Relaxed structures from a DFT study of H2 adsorbed on Si-terminated tetragonal WSi2(112) precovered with 14.5 Si per nm²

They can include metastable forms and reference structures, such as a clean host or a free molecule. Learned potentials proposed many of the starting structures, and made any amorphous part.

A slab (H2Si78W24), relaxed in rev-vdW-DF2 with the first 48 atoms held:
104
Lattice="12.8777 0 0 -3.2607 9.6582 0 0 0 27.5" pbc="T T F"
Si 3.079 3.092 6
Si 9.518 3.092 6
Si -0.154 6.311 6
Si 6.285 6.311 6
Si 3.051 9.531 6
Si 9.49 9.531 6
Si 5.51 2.3 6.67
Si 11.949 2.3 6.67
Si 2.276 5.519 6.67
Si 8.715 5.519 6.67
Si -0.957 8.739 6.67
Si 5.482 8.739 6.67
W 1.479 1.485 7.322
W 7.918 1.485 7.322
W 4.685 4.705 7.322
W 11.124 4.705 7.322
W 1.451 7.924 7.322
W 7.89 7.924 7.322
Si 3.887 0.671 7.973
Si 10.326 0.671 7.973
Si 0.654 3.89 7.973
Si 7.093 3.89 7.973
Si 3.86 7.109 7.973
Si 10.299 7.109 7.973
Si 3.085 3.098 8.643
Si 9.524 3.098 8.643
Si -0.148 6.317 8.643
Si 6.29 6.317 8.643
Si 3.057 9.537 8.643
Si 9.496 9.537 8.643
W 5.493 2.283 9.294
W 11.932 2.283 9.294
W 2.26 5.503 9.294
W 8.699 5.503 9.294
W -0.973 8.722 9.294
W 5.465 8.722 9.294
Si 1.462 1.468 9.946
Si 7.901 1.468 9.946
Si 4.668 4.688 9.946
Si 11.107 4.688 9.946
Si 1.435 7.907 9.946
Si 7.874 7.907 9.946
Si 3.893 0.676 10.616
Si 10.332 0.676 10.616
Si 0.66 3.896 10.616
Si 7.099 3.896 10.616
Si 3.866 7.115 10.616
Si 10.304 7.115 10.616
W 3.084 3.093 11.334
W 9.518 3.091 11.271
W -0.171 6.319 11.287
W 6.29 6.316 11.325
W 3.049 9.517 11.284
W 9.492 9.533 11.255
Si 5.502 2.265 11.88
Si 11.921 2.291 11.909
Si 2.257 5.497 11.934
Si 8.709 5.513 11.897
Si -1.01 8.723 11.916
Si 5.471 8.717 11.906
Si 1.454 1.465 12.621
Si 4.665 4.693 12.646
Si 7.941 8.004 12.551
Si 7.93 1.461 12.661
Si 11.097 4.703 12.666
Si 1.421 7.937 12.669
W 3.904 0.692 13.23
W 10.353 0.696 13.245
W 0.638 3.918 13.236
W 7.119 3.866 13.175
W 3.844 7.128 13.272
W 10.288 7.123 13.327
Si -0.243 6.334 13.842
Si 9.536 3.122 13.859
Si 6.285 6.206 13.915
Si 3.032 9.539 13.883
Si 2.957 2.978 13.981
Si -0.491 1.837 14.41
Si 5.445 2.479 14.462
Si 8.651 5.48 14.492
Si 5.393 9.011 14.478
Si -1.23 9.073 14.512
Si 1.977 5.925 14.555
Si 8.617 8.632 14.864
Si -0.623 4.067 15.611
Si 4.685 6.091 15.678
Si 4.609 0.378 15.781
Si 9.557 1.472 15.793
Si 7.657 3.218 15.774
Si 10.732 5.994 15.804
Si 3.284 8.07 16.037
Si 3.87 3.865 16.056
Si 7.057 7.16 16.094
Si 0.131 0.53 16.302
Si 1.585 4.546 16.547
Si -0.666 7.57 16.81
Si 2.378 0.17 16.919
Si 5.563 2.346 16.919
Si 8.539 5.332 16.906
Si 5.431 8.95 16.875
Si 11.503 2.256 17.034
Si 1.536 6.805 17.07
H 1.389 2.605 19.549
H 2.119 2.717 19.691

A slab (H2Si78W24), relaxed in rev-vdW-DF2 with the first 48 atoms held:
104
Lattice="12.8777 0 0 -3.2607 9.6582 0 0 0 27.5" pbc="T T F"
Si 3.079 3.092 6
Si 9.518 3.092 6
Si -0.154 6.311 6
Si 6.285 6.311 6
Si 3.051 9.531 6
Si 9.49 9.531 6
Si 5.51 2.3 6.67
Si 11.949 2.3 6.67
Si 2.276 5.519 6.67
Si 8.715 5.519 6.67
Si -0.957 8.739 6.67
Si 5.482 8.739 6.67
W 1.479 1.485 7.322
W 7.918 1.485 7.322
W 4.685 4.705 7.322
W 11.124 4.705 7.322
W 1.451 7.924 7.322
W 7.89 7.924 7.322
Si 3.887 0.671 7.973
Si 10.326 0.671 7.973
Si 0.654 3.89 7.973
Si 7.093 3.89 7.973
Si 3.86 7.109 7.973
Si 10.299 7.109 7.973
Si 3.085 3.098 8.643
Si 9.524 3.098 8.643
Si -0.148 6.317 8.643
Si 6.29 6.317 8.643
Si 3.057 9.537 8.643
Si 9.496 9.537 8.643
W 5.493 2.283 9.294
W 11.932 2.283 9.294
W 2.26 5.503 9.294
W 8.699 5.503 9.294
W -0.973 8.722 9.294
W 5.465 8.722 9.294
Si 1.462 1.468 9.946
Si 7.901 1.468 9.946
Si 4.668 4.688 9.946
Si 11.107 4.688 9.946
Si 1.435 7.907 9.946
Si 7.874 7.907 9.946
Si 3.893 0.676 10.616
Si 10.332 0.676 10.616
Si 0.66 3.896 10.616
Si 7.099 3.896 10.616
Si 3.866 7.115 10.616
Si 10.304 7.115 10.616
W 9.487 9.532 11.236
W 3.085 3.093 11.331
W 9.516 3.084 11.259
W -0.158 6.322 11.274
W 6.281 6.318 11.335
W 3.044 9.515 11.306
Si 5.512 2.258 11.897
Si 11.926 2.279 11.914
Si 2.258 5.501 11.917
Si 8.716 5.508 11.891
Si -1.03 8.748 11.933
Si 5.47 8.713 11.921
Si 1.438 1.463 12.597
Si 4.696 4.712 12.626
Si 11.102 4.68 12.647
Si 7.954 7.994 12.566
Si 7.927 1.46 12.683
Si 1.422 7.931 12.679
W 10.364 0.701 13.232
W 0.648 3.911 13.2
W 7.142 3.873 13.189
W 10.322 7.097 13.247
W 3.871 0.709 13.255
W 3.835 7.116 13.319
Si 9.564 3.118 13.85
Si -0.203 6.252 13.812
Si 6.339 6.227 13.946
Si 3.014 9.519 13.934
Si 2.974 3.075 13.976
Si -0.5 1.838 14.466
Si 5.436 2.579 14.486
Si 8.747 5.497 14.487
Si -0.824 8.561 14.532
Si 5.384 9.058 14.487
Si 2.067 5.706 14.58
Si 8.838 8.757 14.77
Si 2.677 1.249 15.595
Si -0.476 4.119 15.655
Si 4.782 6.011 15.714
Si 9.667 1.467 15.801
Si 7.777 3.295 15.792
Si -2.034 6.095 15.84
Si 4.925 0.449 15.977
Si 7.204 7.251 16.035
Si 3.437 7.931 16.059
Si 3.809 3.848 16.172
Si 0.472 0.53 16.308
Si 1.325 7.01 16.749
Si 1.591 4.719 16.821
Si 8.651 5.399 16.907
Si -0.861 8.045 16.889
Si 5.534 8.955 16.883
Si 11.702 2.213 16.98
Si 5.695 2.511 16.951
H -1.173 4.886 19.272
H -1.091 5.617 19.436

A slab (H2Si78W24), relaxed in rev-vdW-DF2 with the first 48 atoms held:
104
Lattice="12.8777 0 0 -3.2607 9.6582 0 0 0 27.5" pbc="T T F"
Si 3.079 3.092 6
Si 9.518 3.092 6
Si -0.154 6.311 6
Si 6.285 6.311 6
Si 3.051 9.531 6
Si 9.49 9.531 6
Si 5.51 2.3 6.67
Si 11.949 2.3 6.67
Si 2.276 5.519 6.67
Si 8.715 5.519 6.67
Si -0.957 8.739 6.67
Si 5.482 8.739 6.67
W 1.479 1.485 7.322
W 7.918 1.485 7.322
W 4.685 4.705 7.322
W 11.124 4.705 7.322
W 1.451 7.924 7.322
W 7.89 7.924 7.322
Si 3.887 0.671 7.973
Si 10.326 0.671 7.973
Si 0.654 3.89 7.973
Si 7.093 3.89 7.973
Si 3.86 7.109 7.973
Si 10.299 7.109 7.973
Si 3.085 3.098 8.643
Si 9.524 3.098 8.643
Si -0.148 6.317 8.643
Si 6.29 6.317 8.643
Si 3.057 9.537 8.643
Si 9.496 9.537 8.643
W 5.493 2.283 9.294
W 11.932 2.283 9.294
W 2.26 5.503 9.294
W 8.699 5.503 9.294
W -0.973 8.722 9.294
W 5.465 8.722 9.294
Si 1.462 1.468 9.946
Si 7.901 1.468 9.946
Si 4.668 4.688 9.946
Si 11.107 4.688 9.946
Si 1.435 7.907 9.946
Si 7.874 7.907 9.946
Si 3.893 0.676 10.616
Si 10.332 0.676 10.616
Si 0.66 3.896 10.616
Si 7.099 3.896 10.616
Si 3.866 7.115 10.616
Si 10.304 7.115 10.616
W 3.084 3.093 11.334
W 9.518 3.091 11.271
W -0.171 6.319 11.287
W 6.29 6.316 11.325
W 3.049 9.517 11.284
W 9.492 9.533 11.255
Si 5.502 2.265 11.88
Si 11.921 2.291 11.909
Si 2.257 5.497 11.934
Si 8.709 5.513 11.898
Si -1.01 8.723 11.916
Si 5.471 8.717 11.906
Si 1.454 1.465 12.621
Si 4.665 4.693 12.646
Si 7.941 8.004 12.551
Si 7.93 1.461 12.661
Si 11.097 4.703 12.666
Si 1.421 7.937 12.669
W 3.904 0.692 13.23
W 10.352 0.696 13.245
W 0.638 3.918 13.236
W 7.119 3.866 13.175
W 3.844 7.128 13.272
W 10.288 7.123 13.327
Si -0.244 6.334 13.842
Si 9.536 3.122 13.859
Si 6.285 6.206 13.915
Si 3.032 9.54 13.883
Si 2.957 2.978 13.98
Si -0.491 1.837 14.41
Si 5.444 2.479 14.462
Si 8.651 5.48 14.492
Si 5.392 9.011 14.478
Si -1.23 9.073 14.512
Si 1.976 5.925 14.555
Si 8.615 8.631 14.864
Si -0.624 4.066 15.611
Si 4.685 6.09 15.678
Si 4.607 0.377 15.781
Si 9.556 1.471 15.793
Si 7.656 3.217 15.774
Si 10.731 5.993 15.804
Si 3.282 8.068 16.035
Si 3.869 3.864 16.056
Si 7.057 7.158 16.095
Si 0.129 0.529 16.302
Si 1.583 4.547 16.545
Si -0.667 7.57 16.81
Si 2.376 0.17 16.92
Si 5.561 2.345 16.919
Si 8.539 5.33 16.906
Si 5.43 8.947 16.874
Si 11.501 2.256 17.034
Si 1.534 6.806 17.07
H 1.247 2.654 19.512
H 1.978 2.755 19.658

A slab (H2Si78W24), relaxed in rev-vdW-DF2 with the first 48 atoms held:
104
Lattice="12.8777 0 0 -3.2607 9.6582 0 0 0 27.5" pbc="T T F"
Si 3.079 3.092 6
Si 9.518 3.092 6
Si -0.154 6.311 6
Si 6.285 6.311 6
Si 3.051 9.531 6
Si 9.49 9.531 6
Si 5.51 2.3 6.67
Si 11.949 2.3 6.67
Si 2.276 5.519 6.67
Si 8.715 5.519 6.67
Si -0.957 8.739 6.67
Si 5.482 8.739 6.67
W 1.479 1.485 7.322
W 7.918 1.485 7.322
W 4.685 4.705 7.322
W 11.124 4.705 7.322
W 1.451 7.924 7.322
W 7.89 7.924 7.322
Si 3.887 0.671 7.973
Si 10.326 0.671 7.973
Si 0.654 3.89 7.973
Si 7.093 3.89 7.973
Si 3.86 7.109 7.973
Si 10.299 7.109 7.973
Si 3.085 3.098 8.643
Si 9.524 3.098 8.643
Si -0.148 6.317 8.643
Si 6.29 6.317 8.643
Si 3.057 9.537 8.643
Si 9.496 9.537 8.643
W 5.493 2.283 9.294
W 11.932 2.283 9.294
W 2.26 5.503 9.294
W 8.699 5.503 9.294
W -0.973 8.722 9.294
W 5.465 8.722 9.294
Si 1.462 1.468 9.946
Si 7.901 1.468 9.946
Si 4.668 4.688 9.946
Si 11.107 4.688 9.946
Si 1.435 7.907 9.946
Si 7.874 7.907 9.946
Si 3.893 0.676 10.616
Si 10.332 0.676 10.616
Si 0.66 3.896 10.616
Si 7.099 3.896 10.616
Si 3.866 7.115 10.616
Si 10.304 7.115 10.616
W 9.487 9.532 11.236
W 3.085 3.093 11.332
W 9.516 3.084 11.258
W -0.158 6.322 11.274
W 6.281 6.317 11.335
W 3.044 9.515 11.305
Si 5.512 2.258 11.896
Si 11.926 2.279 11.915
Si 2.258 5.501 11.917
Si 8.715 5.509 11.891
Si -1.03 8.748 11.935
Si 5.47 8.713 11.921
Si 1.439 1.463 12.597
Si 4.695 4.712 12.627
Si 11.102 4.68 12.647
Si 7.954 7.994 12.566
Si 7.928 1.46 12.683
Si 1.422 7.931 12.678
W 10.364 0.702 13.231
W 0.649 3.911 13.199
W 7.141 3.873 13.189
W 10.321 7.096 13.247
W 3.871 0.708 13.256
W 3.834 7.117 13.32
Si 9.563 3.118 13.85
Si -0.204 6.252 13.81
Si 6.338 6.226 13.948
Si 3.015 9.519 13.934
Si 2.974 3.073 13.976
Si -0.501 1.838 14.466
Si 5.439 2.574 14.485
Si 8.747 5.496 14.487
Si -0.819 8.556 14.533
Si 5.386 9.057 14.487
Si 2.068 5.705 14.58
Si 8.838 8.758 14.768
Si 2.674 1.246 15.598
Si -0.477 4.12 15.653
Si 4.78 6.009 15.715
Si 9.668 1.47 15.8
Si 7.775 3.295 15.792
Si -2.033 6.096 15.84
Si 4.922 0.445 15.977
Si 7.208 7.254 16.034
Si 3.439 7.932 16.061
Si 3.803 3.846 16.173
Si 0.467 0.532 16.306
Si 1.323 7.011 16.743
Si 1.588 4.719 16.823
Si 5.69 2.509 16.949
Si 8.652 5.4 16.908
Si -0.859 8.045 16.892
Si 5.536 8.958 16.883
Si 11.703 2.216 16.983
H 2.702 1.481 19.082
H 2.218 2.039 19.231

A slab (H2Si78W24), relaxed in rev-vdW-DF2 with the first 48 atoms held:
104
Lattice="12.8777 0 0 -3.2607 9.6582 0 0 0 27.5" pbc="T T F"
Si 3.079 3.092 6
Si 9.518 3.092 6
Si -0.154 6.311 6
Si 6.285 6.311 6
Si 3.051 9.531 6
Si 9.49 9.531 6
Si 5.51 2.3 6.67
Si 11.949 2.3 6.67
Si 2.276 5.519 6.67
Si 8.715 5.519 6.67
Si -0.957 8.739 6.67
Si 5.482 8.739 6.67
W 1.479 1.485 7.322
W 7.918 1.485 7.322
W 4.685 4.705 7.322
W 11.124 4.705 7.322
W 1.451 7.924 7.322
W 7.89 7.924 7.322
Si 3.887 0.671 7.973
Si 10.326 0.671 7.973
Si 0.654 3.89 7.973
Si 7.093 3.89 7.973
Si 3.86 7.109 7.973
Si 10.299 7.109 7.973
Si 3.085 3.098 8.643
Si 9.524 3.098 8.643
Si -0.148 6.317 8.643
Si 6.29 6.317 8.643
Si 3.057 9.537 8.643
Si 9.496 9.537 8.643
W 5.493 2.283 9.294
W 11.932 2.283 9.294
W 2.26 5.503 9.294
W 8.699 5.503 9.294
W -0.973 8.722 9.294
W 5.465 8.722 9.294
Si 1.462 1.468 9.946
Si 7.901 1.468 9.946
Si 4.668 4.688 9.946
Si 11.107 4.688 9.946
Si 1.435 7.907 9.946
Si 7.874 7.907 9.946
Si 3.893 0.676 10.616
Si 10.332 0.676 10.616
Si 0.66 3.896 10.616
Si 7.099 3.896 10.616
Si 3.866 7.115 10.616
Si 10.304 7.115 10.616
W 3.084 3.093 11.334
W 9.518 3.091 11.271
W -0.171 6.319 11.287
W 6.29 6.316 11.325
W 3.049 9.517 11.284
W 9.492 9.533 11.255
Si 5.502 2.265 11.88
Si 11.921 2.291 11.909
Si 2.257 5.497 11.934
Si 8.709 5.513 11.897
Si -1.01 8.722 11.916
Si 5.471 8.717 11.906
Si 1.454 1.465 12.621
Si 4.665 4.693 12.646
Si 7.941 8.004 12.551
Si 7.93 1.461 12.661
Si 11.097 4.703 12.666
Si 1.421 7.937 12.669
W 3.904 0.692 13.23
W 10.353 0.696 13.245
W 0.638 3.918 13.236
W 7.119 3.866 13.175
W 3.843 7.128 13.272
W 10.288 7.123 13.326
Si -0.243 6.334 13.842
Si 9.537 3.122 13.859
Si 6.285 6.206 13.915
Si 3.032 9.54 13.883
Si 2.957 2.978 13.98
Si -0.491 1.837 14.41
Si 5.445 2.48 14.462
Si 8.651 5.481 14.492
Si 5.392 9.012 14.478
Si -1.231 9.073 14.511
Si 1.976 5.923 14.555
Si 8.617 8.632 14.864
Si -0.623 4.067 15.61
Si 4.686 6.091 15.678
Si 4.609 0.378 15.781
Si 9.557 1.472 15.793
Si 7.657 3.218 15.774
Si 10.732 5.994 15.804
Si 3.283 8.068 16.035
Si 3.868 3.865 16.055
Si 7.057 7.159 16.095
Si 0.129 0.53 16.303
Si 1.584 4.546 16.549
Si -0.667 7.569 16.812
Si 2.376 0.169 16.915
Si 5.562 2.346 16.919
Si 8.539 5.332 16.906
Si 5.43 8.949 16.874
Si 11.502 2.258 17.035
Si 1.535 6.805 17.07
H 2.66 2.688 19.538
H 1.925 2.68 19.697

A slab (H2Si78W24), relaxed in rev-vdW-DF2 with the first 48 atoms held:
104
Lattice="12.8777 0 0 -3.2607 9.6582 0 0 0 27.5" pbc="T T F"
Si 3.079 3.092 6
Si 9.518 3.092 6
Si -0.154 6.311 6
Si 6.285 6.311 6
Si 3.051 9.531 6
Si 9.49 9.531 6
Si 5.51 2.3 6.67
Si 11.949 2.3 6.67
Si 2.276 5.519 6.67
Si 8.715 5.519 6.67
Si -0.957 8.739 6.67
Si 5.482 8.739 6.67
W 1.479 1.485 7.322
W 7.918 1.485 7.322
W 4.685 4.705 7.322
W 11.124 4.705 7.322
W 1.451 7.924 7.322
W 7.89 7.924 7.322
Si 3.887 0.671 7.973
Si 10.326 0.671 7.973
Si 0.654 3.89 7.973
Si 7.093 3.89 7.973
Si 3.86 7.109 7.973
Si 10.299 7.109 7.973
Si 3.085 3.098 8.643
Si 9.524 3.098 8.643
Si -0.148 6.317 8.643
Si 6.29 6.317 8.643
Si 3.057 9.537 8.643
Si 9.496 9.537 8.643
W 5.493 2.283 9.294
W 11.932 2.283 9.294
W 2.26 5.503 9.294
W 8.699 5.503 9.294
W -0.973 8.722 9.294
W 5.465 8.722 9.294
Si 1.462 1.468 9.946
Si 7.901 1.468 9.946
Si 4.668 4.688 9.946
Si 11.107 4.688 9.946
Si 1.435 7.907 9.946
Si 7.874 7.907 9.946
Si 3.893 0.676 10.616
Si 10.332 0.676 10.616
Si 0.66 3.896 10.616
Si 7.099 3.896 10.616
Si 3.866 7.115 10.616
Si 10.304 7.115 10.616
W 9.49 9.535 11.229
W 3.085 3.095 11.3
W 9.511 3.077 11.255
W -0.151 6.332 11.318
W 6.285 6.315 11.321
W 3.041 9.514 11.32
Si 5.5 2.255 11.9
Si 11.919 2.276 11.906
Si 2.264 5.505 11.916
Si 8.717 5.495 11.885
Si -1.016 8.74 11.944
Si 5.468 8.712 11.919
Si 7.952 7.998 12.548
Si 1.447 1.492 12.573
Si 4.69 4.696 12.632
Si 7.913 1.453 12.699
Si 11.1 4.668 12.652
Si 1.437 7.951 12.694
W 10.361 0.695 13.229
W 0.658 3.918 13.181
W 7.133 3.873 13.195
W 10.3 7.088 13.231
W 3.857 0.728 13.272
W 3.863 7.103 13.323
Si 9.563 3.112 13.844
Si -0.196 6.255 13.882
Si 6.341 6.25 13.912
Si 2.974 3.103 13.977
Si 2.96 9.502 14.014
Si -0.511 1.901 14.442
Si 5.417 2.575 14.498
Si 2.241 5.535 14.53
Si 8.691 5.524 14.468
Si -1.189 8.869 14.482
Si 5.361 9.068 14.482
Si 8.799 8.719 14.763
Si 2.729 1.376 15.695
Si -0.355 4.143 15.679
Si 10.852 5.929 15.745
Si 4.883 5.96 15.738
Si 9.713 1.462 15.793
Si 7.788 3.278 15.795
Si 7.231 7.241 16.038
Si -0.18 7.453 16.044
Si 3.575 7.853 16.068
Si 4.839 0.35 16.186
Si 0.483 0.583 16.166
Si 3.768 3.889 16.308
Si 1.693 5.146 16.813
Si 5.674 2.495 16.929
Si 8.676 5.396 16.891
Si 5.603 8.946 16.877
Si 11.753 2.24 16.982
Si 1.687 7.58 17.495
H -2.308 8.073 18.859
H -1.774 8.066 19.388

A slab (Si78W24), relaxed in rev-vdW-DF2 with the first 48 atoms held:
102
Lattice="12.8777 0 0 -3.2607 9.6582 0 0 0 27.5" pbc="T T F"
Si 3.079 3.092 6
Si 9.518 3.092 6
Si -0.154 6.311 6
Si 6.285 6.311 6
Si 3.051 9.531 6
Si 9.49 9.531 6
Si 5.51 2.3 6.67
Si 11.949 2.3 6.67
Si 2.276 5.519 6.67
Si 8.715 5.519 6.67
Si -0.957 8.739 6.67
Si 5.482 8.739 6.67
W 1.479 1.485 7.322
W 7.918 1.485 7.322
W 4.685 4.705 7.322
W 11.124 4.705 7.322
W 1.451 7.924 7.322
W 7.89 7.924 7.322
Si 3.887 0.671 7.973
Si 10.326 0.671 7.973
Si 0.654 3.89 7.973
Si 7.093 3.89 7.973
Si 3.86 7.109 7.973
Si 10.299 7.109 7.973
Si 3.085 3.098 8.643
Si 9.524 3.098 8.643
Si -0.148 6.317 8.643
Si 6.29 6.317 8.643
Si 3.057 9.537 8.643
Si 9.496 9.537 8.643
W 5.493 2.283 9.294
W 11.932 2.283 9.294
W 2.26 5.503 9.294
W 8.699 5.503 9.294
W -0.973 8.722 9.294
W 5.465 8.722 9.294
Si 1.462 1.468 9.946
Si 7.901 1.468 9.946
Si 4.668 4.688 9.946
Si 11.107 4.688 9.946
Si 1.435 7.907 9.946
Si 7.874 7.907 9.946
Si 3.893 0.676 10.616
Si 10.332 0.676 10.616
Si 0.66 3.896 10.616
Si 7.099 3.896 10.616
Si 3.866 7.115 10.616
Si 10.304 7.115 10.616
W 9.49 9.535 11.229
W 3.085 3.095 11.3
W 9.511 3.077 11.255
W -0.151 6.332 11.318
W 6.285 6.315 11.321
W 3.041 9.514 11.32
Si 5.5 2.255 11.9
Si 11.919 2.276 11.906
Si 2.264 5.505 11.916
Si 8.717 5.495 11.885
Si -1.016 8.74 11.944
Si 5.468 8.712 11.919
Si 7.952 7.998 12.548
Si 1.447 1.492 12.573
Si 4.69 4.696 12.632
Si 7.913 1.453 12.699
Si 11.1 4.668 12.652
Si 1.437 7.951 12.694
W 10.361 0.695 13.229
W 0.658 3.918 13.181
W 7.133 3.873 13.195
W 10.3 7.088 13.231
W 3.857 0.728 13.272
W 3.863 7.103 13.323
Si 9.563 3.112 13.844
Si -0.196 6.255 13.882
Si 6.341 6.25 13.912
Si 2.974 3.103 13.977
Si 2.96 9.502 14.014
Si -0.511 1.901 14.442
Si 5.417 2.575 14.498
Si 2.241 5.535 14.53
Si 8.691 5.524 14.468
Si -1.189 8.869 14.482
Si 5.361 9.068 14.482
Si 8.799 8.719 14.763
Si 2.729 1.376 15.695
Si -0.355 4.143 15.679
Si 10.852 5.929 15.745
Si 4.883 5.96 15.738
Si 9.713 1.462 15.793
Si 7.788 3.278 15.795
Si 7.231 7.241 16.038
Si -0.18 7.453 16.044
Si 3.575 7.853 16.068
Si 4.839 0.35 16.186
Si 0.483 0.583 16.166
Si 3.768 3.889 16.308
Si 1.693 5.146 16.813
Si 5.674 2.495 16.929
Si 8.676 5.396 16.891
Si 5.603 8.946 16.877
Si 11.753 2.24 16.982
Si 1.687 7.58 17.495
